{"compound": "NbTa2Ru3", "space_group": "Cmmm", "method": "BEEF-vdW", "remark": "doubtful: the cell and its end members may not have kept one structure", "enthalpy of mixing ΔH_mix from the Cmmm end members NbTa5 and NbRu5 [meV atom⁻¹]": -181.6}